Compound & Symmetry & Case & Theory & Remark & Result \\
\hline
monoclinic ZrO$_{2}$ & P2$_{1}$/c, No. 14 & complex of Nb on the Zr site and interstitial F, charge +1, spin 1/2, about C1 symmetry, nucleus: Zr with 7 O at 2.07 to 2.26 Å, 2.2 Å from the atom with the most spin & DFT-HSE06 & a lower, rearranged state exists & ⁹¹Zr quadrupole coupling constant C$_{Q}$ -34.8 MHz; quadrupolar asymmetry parameter η$_{Q}$ 0.33; Voronoi atomic spin population ρ -0.016 electrons; N$_{s}$↑ − N$_{s}$↓ in the atom's PAW sphere -0.003 electrons; atomic p spin population ρ$_{p}$ (PAW sphere) -0.001 electrons; d-orbital spin population in the atom's PAW sphere -0.012 electrons \\
ZrHfO$_{4}$ & Pc, No. 7 & complex of N on the O site and Y on the Zr site, polar orthorhombic phase, Hf and Zr in alternate (001) planes, charge +1, spin 1/2, on the O site with 2 Hf and 1 Zr at a mean 2.11 Å, about C1 symmetry, nucleus: Zr with 7 O at 1.99 to 2.26 Å, 2.99 Å from the atom with the most spin & PBEsol on HSE06 geometries & - & ⁹¹Zr quadrupole coupling constant C$_{Q}$ -34.6 MHz; Voronoi atomic spin population ρ 0.004 electrons \\
monoclinic HfO$_{2}$ & P2$_{1}$/c, No. 14 & complex of Zr on the Hf site and a native O interstitial, charge +1, spin 1/2, about C1 symmetry, nucleus: Zr with 8 O at 2.10 to 2.29 Å, part of the defect, 2.18 Å from the atom with the most spin & DD-PBE0 on HSE06 geometries & this charge is never the stable one; the sign means little, as η is near 1 & ⁹¹Zr quadrupole coupling constant C$_{Q}$ 33.0 MHz \\
AlN & - & complex of B on the Al site and Zr on the Al site, charge 0, spin 1/2, about C1 symmetry, nucleus: Zr with 5 N at 2.08 to 2.77 Å, part of the defect and with the most spin & r²SCAN on HSE06 geometries & not checked against measurements & ⁹¹Zr quadrupole coupling constant C$_{Q}$ -24.6 MHz \\